DFT results

Calculations on the (041) surface of orthorhombic Ti3Sn with r²SCAN yield a surface energy σ of 1.64 J m-2. Calculations on the (01-18) surface of rhombohedral MgMnTe2 (R3m) with r2SCAN+rVV10 yield a surface energy σ of 0.49 J m-2.